Simulation summary

| formula | symmetry | case | functional | remark | Fermi-contact hyperfine coupling a for silicon-29 [MHz] | ²⁹Si anisotropic hyperfine parameter b (with A∥ = a + 2b) [MHz] |
|---|---|---|---|---|---|---|
| silicon-I | - | substitutional B dopant paired with a substitutional Se dopant (B$_{\mathrm{Si}}$–Se$_{\mathrm{Si}}$), charge 0, spin 1/2, about Cs symmetry, nucleus: Si with 3 Si at 2.34 to 2.35 Å and 1 Se at 2.53 Å, with the most spin, mean of 2 alike | PBEsol on HSE06 geometries | probably depends on the cell's size; the isotropic part lacks core polarization | -17.1 | -9.54 |
| 3C-SiC | F-43m | Mg on Si's site, 3C polytype, charge +1, spin 3/2, about Td symmetry, nucleus: Si with 4 C at 1.86 to 1.89 Å, 1.86 Å from the atom with the most spin, mean of 12 alike | DD-PBE0 on HSE06 geometries | the isotropic part lacks core polarization | 7.65 | -0.42 |